Calculated properties

compound & symmetry & functional & result \\
\hline
K3AgBr3I & Cm & r2SCAN+SOC & computed smallest valence-to-conduction band gap at the same k-point 3.389 eV \\
NbNi6Sn & P4/mmm & GGA-PBEsol & ΔHf -0.3 eV/atom \\